Zr5In (P-62m, no. 189)
functional: r2SCAN
interband ε2 (0.5 eV): 57
interband ε2 (0.75 eV): 68
interband ε2 (1 eV): 51
interband ε2 (1.25 eV): 45
interband ε2 (1.5 eV): 36
interband ε2 (2 eV): 26

CeMgRuRh (Pmmm, no. 47)
functional: r2SCAN
states at the Fermi level: 0.47 per eV per atom

HfPdPtAl (F-43m)
functional: r2SCAN
electrons per atom (filled shells, Al 3p): 2.4
band centre from the Fermi level (filled shells, Al 3p): -3.81 eV

Hf6IrGa2 (P-62m)
functional: r2SCAN
mean interband ε2 from 800 to 2500 nm: 30

Zr4IrCu3 (R-3m, no. 166)
functional: r2SCAN
interband ε2 (0.5 eV): 78
interband ε2 (0.75 eV): 63
interband ε2 (1 eV): 47
interband ε2 (1.25 eV): 34
interband ε2 (1.5 eV): 27
interband ε2 (2 eV): 14

Sr4Rh2CuZn (P-6m2, no. 187)
functional: r2SCAN+rVV10
interband ε2 (3 eV): 6.5
interband ε2 (5 eV): 2.1

SrPb2O2Se (P21/m)
functional: r2SCAN
nearest neighbours (Pb–O): 2.20 Å
nearest neighbours (Sr–O): 2.49 Å
nearest neighbours (Pb–Se): 2.82 Å

La2RhZn2 (C2/m)
functional: r2SCAN
elastic constant (C44): 25.4 GPa
elastic constant (C55): 20.3 GPa
elastic constant (C66): 11.1 GPa
elastic constant (C15): 4.5 GPa
elastic constant (C25): 2.1 GPa
elastic constant (C35): 9.1 GPa

Na2SnGeO5 (P4/nmm, no. 129), 119Sn Mössbauer spectroscopy
functional: r2SCAN
isomer shift against CaSnO3 or SnO2 (Sn): 0.38 mm/s
quadrupole splitting (Sn): 0.61 mm/s
field gradient Vzz (Sn): -7.37 ×10²¹ V/m²
field gradient's asymmetry (Sn): 0.00

Mg2InGa2 (P4/mbm, no. 127)
functional: r2SCAN
interband ε2 (3 eV): 7.3
interband ε2 (5 eV): 2.1

La2Rh4AuGe3 (P-4m2, no. 115)
functional: r2SCAN
resistivity times mean free path along worst axis: 50.4 ×10⁻¹⁶ Ω m²

CsNp3O9 (P6/mmm, no. 191)
functional: r2SCAN shifted to the HSE06 gap
refractive index at 589 nm (across c): 2.34
refractive index at 589 nm (along c): 2.33

GdPd2Al3 (P6/mmm, no. 191)
functional: r2SCAN
states at the Fermi level per eV per atom of its element (Gd 5d): 0.60
states at the Fermi level per eV per atom of its element (Gd 4f): 0.034
states at the Fermi level per eV per atom of its element (Pd 4d): 0.21
states at the Fermi level per eV per atom of its element (Al 3p): 0.36

AgInCr2O8·2H2O (P-1)
functional: r2SCAN
energy above hull: 0.0 meV/atom
cohesive energy: 4.21 eV/atom
density: 4.03 g/cm³

MnHfV2O6 (P1)
functional: HSE06
calculated band gap: 2.52 eV

Pd5Pt2Cu5 (C2/m)
functional: r2SCAN
resistivity times mean free path along worst axis: 16.5 ×10⁻¹⁶ Ω m²

Cs2RuBr5Cl (I4mm)
functional: r2SCAN+rVV10
electrons per atom (filled shells, Cl 3p): 5.4
band centre from the valence band top (filled shells, Cl 3p): -3.01 eV

Ta3W (Immm)
functional: r2SCAN
interband ε2 (3 eV): 17
interband ε2 (5 eV): 16

VMn2As4 (C2/m)
functional: r2SCAN
quadrupole coupling size (Mn): 22.4 MHz
highest NQR line (Mn): 6.62 MHz

KSb2Se4 (P-1, no. 2)
functional: HSE06
calculated band gap: 1.61 eV

Ce3Cr2N6 (I4/mmm)
functional: r2SCAN
nearest neighbours (Cr–N): 1.91 Å
nearest neighbours (Ce–N): 2.26 Å

Sr2YMoO6 (P21/c)
functional: r2SCAN+U
elastic constant (C44): 66.6 GPa
elastic constant (C55): 68.8 GPa
elastic constant (C66): 90.0 GPa
elastic constant (C15): -0.8 GPa
elastic constant (C25): 1.0 GPa
elastic constant (C35): 5.2 GPa

Zn2GaCr3Te8 (R-3m)
functional: r2SCAN+rVV10
electrons per atom (filled shells, Zn 3d): 10
band centre from the Fermi level (filled shells, Zn 3d): -7.47 eV
electrons per atom (filled shells, Ga 4s): 1.2
band centre from the Fermi level (filled shells, Ga 4s): -6.95 eV
electrons per atom (filled shells, Ga 4p): 1.9
electrons per atom (filled shells, Cr 3d): 4.8

KBiVCl6 (P-31c, no. 163)
functional: r2SCAN+U+rVV10
field gradient Vzz (Cl): -8.03 ×10²¹ V/m²
field gradient's asymmetry (Cl): 0.78
quadrupole coupling size (Cl): 15.9 MHz
highest NQR line (Cl): 8.69 MHz